DFT results

Compound; Case; Method; Remark; Result
B in place of Al paired with O in place of N at the 180° domain wall on (10-10) in wurtzite AlN; the zigzag inversion boundary IDB*, charge +1, defect at (0.333, 0.667, 0) and (-0.333, 0.333, 0) of the non-polar parent's cell, one defect per 93 Å² of wall, wall moving held flat; PBEsol on r²SCAN+rVV10 geometries; "not checked against measurements; uncorrected for its images' field, which can attract the wall"; "overall barrier to wall passage through the defect, lower-barrier direction 3.357 eV; overall barrier to wall passage through the defect, higher-barrier direction 3.476 eV"
a vacancy of Al paired with O in place of N at the 180° domain wall on (21-30) in wurtzite AlN; an IDB* with a kink every 2½ cells, whose step moves those kinks, charge -2, defect at (0.333, 0.667, 0) and (0.333, 0.667, -0.5) of the non-polar parent's cell, one defect per 82 Å² of wall; PBEsol on r²SCAN+rVV10 geometries; "not checked against measurements; the defect partly reverses its neighbours; a well on the path isn't counted; uncorrected for its images' field, which can attract the wall"; "overall barrier to wall passage through the defect, lower-barrier direction 1.340 eV; overall barrier to wall passage through the defect, higher-barrier direction 2.051 eV"
vacancy of Pb at the head-to-tail 90° domain wall on (101) in tetragonal PbTiO3; charge state -2, defect at fractional coordinates (0, 0, 0) of the nonpolar parent cell, one defect per 89 Å² of domain wall; PBEsol on r²SCAN+rVV10 geometries; "not checked against measurements; the periodic cell distorts the wall's potential step; uncorrected for its images' field, which can attract the wall; a lower bound"; "overall barrier to wall passage through the defect, lower-barrier direction 0.151 eV; overall barrier to wall passage through the defect, higher-barrier direction 0.229 eV"
Al-site Mg paired with Al-site Hf at the (11-20) 180° domain boundary in AlN (wurtzite); armchair inversion domain wall kept flat as it moves, net defect charge 0, positions (0.333, 0.667, 0) and (-0.667, -0.333, 0) in the non-polar parent unit cell, 107 Å² of wall per defect pair; r²SCAN+rVV10; not checked against measurements; "overall barrier to wall passage through the defect, lower-barrier direction 2.120 eV; overall barrier to wall passage through the defect, higher-barrier direction 2.120 eV; E_b of the pristine domain wall (same wall area) 2.042 eV"
Si-for-Hf substitution at the (110)-plane 180° ferroelectric domain wall in o-phase (Pca2_1) Hf0.5Zr0.5O2; with the tetragonal pattern reversed and the polar layers in register, cations ordered in planes that alternate along c, charge 0, defect at (0, 0, 0) of the non-polar parent's cell, one defect per 74 Å² of wall, wall moving with oxygen crossing the cation plane; LDA on r²SCAN+rVV10 geometries; "not checked against measurements; depends on the cell's width"; "overall barrier to wall passage through the defect, lower-barrier direction 0.715 eV; overall barrier to wall passage through the defect, higher-barrier direction 0.870 eV; E_b of the pristine domain wall (same wall area) 0.257 eV"
La in place of Hf at the 180° domain wall on (100) in polar orthorhombic (Pca21) HfO2; with the tetragonal pattern kept and the polar layers in register, charge -1, defect at (0, 0, 0) of the non-polar parent's cell, one defect per 51 Å² of wall, wall moving with oxygen staying in its cation tetrahedron; PBEsol on r²SCAN+rVV10 geometries; "not checked against measurements; the wall slides freely from some places; the fixed cell favours places midway through a step; depends on the cell's width; uncorrected for its images' field, which can attract the wall"; "overall barrier to wall passage through the defect, lower-barrier direction 0.485 eV; overall barrier to wall passage through the defect, higher-barrier direction 0.492 eV"
Bi_Pb defect at a head-to-tail 90° (101) domain wall in tetragonal PbTiO3; charge state +1, defect at fractional coordinates (0, 0, 0) of the nonpolar parent cell, one defect per 89 Å² of domain wall; PBEsol on r²SCAN+rVV10 geometries; "not checked against measurements; the periodic cell distorts the wall's potential step; uncorrected for its images' field, which can attract the wall; a lower bound"; "overall barrier to wall passage through the defect, lower-barrier direction 0.258 eV; overall barrier to wall passage through the defect, higher-barrier direction 0.328 eV"
Mg in place of Ga paired with Hf in place of Ga at the 180° domain wall on (10-10) in wurtzite GaN; the zigzag inversion boundary IDB*, charge 0, defect at (0.333, 0.667, 0) and (-0.667, -0.333, 0) of the non-polar parent's cell, one defect per 99 Å² of wall, wall moving held flat; r²SCAN+rVV10; not checked against measurements; "overall barrier to wall passage through the defect, lower-barrier direction 3.599 eV; overall barrier to wall passage through the defect, higher-barrier direction 3.684 eV; E_b of the pristine domain wall (same wall area) 3.439 eV"
Gd-on-Hf substitutional defect at a head-to-tail 90° domain wall parallel to (011) in polar o-phase (Pca21) HfO2; b↔c twin (a,c,b), q = -1, defect at (0, 0, 0) of nonpolar parent cell, DW area 74 Å²/defect, O stays in its cation tetrahedron on DW motion; r²SCAN on r²SCAN+rVV10 geometries; "not checked against measurements; the periodic cell distorts the wall's potential step; the wall slides freely from some places; uncorrected for its images' field, which can attract the wall"; "overall barrier to wall passage through the defect, lower-barrier direction 0.251 eV; overall barrier to wall passage through the defect, higher-barrier direction 0.289 eV"
V_Ga–O_N defect pair at the 180° domain wall on the (21-30) plane of wurtzite GaN; IDB* with kinks 2.5 u.c. apart, migration step = shift of the existing kinks, q = -2, r_1 = (0.333, 0.667, 0), r_2 = (-0.333, 0.333, 0) (fractional, nonpolar parent cell), A_wall = 87 Å² per defect; r²SCAN+rVV10; "not checked against measurements; uncorrected for its images' field, which can attract the wall"; "overall barrier to wall passage through the defect, lower-barrier direction 1.791 eV; overall barrier to wall passage through the defect, higher-barrier direction 1.905 eV"
Y in place of Hf paired with a vacancy of O at the 180° domain wall on (100) in polar orthorhombic (Pca21) HfO2; with the tetragonal pattern kept and the polar layers in register, charge +1, defect at (0, 0, 0) and (0.25, -0.25, -0.25) of the non-polar parent's cell, 3-fold O site, one defect per 51 Å² of wall, wall moving with oxygen staying in its cation tetrahedron; LDA on r²SCAN+rVV10 geometries; "not checked against measurements; the wall slides freely from some places; the fixed cell favours places midway through a step; depends on the cell's width; uncorrected for its images' field, which can attract the wall"; "overall barrier to wall passage through the defect, lower-barrier direction 0.790 eV; overall barrier to wall passage through the defect, higher-barrier direction 1.029 eV"
B in place of Al paired with Sc in place of Al at the 180° domain wall on (10-10) in wurtzite AlN; the zigzag inversion boundary IDB*, charge 0, defect at (0.333, 0.667, 0) and (-0.667, -0.333, 0) of the non-polar parent's cell, one defect per 93 Å² of wall, wall moving held flat; r²SCAN on r²SCAN+rVV10 geometries; not checked against measurements; "overall barrier to wall passage through the defect, lower-barrier direction 3.306 eV; overall barrier to wall passage through the defect, higher-barrier direction 3.306 eV; E_b of the pristine domain wall (same wall area) 3.110 eV"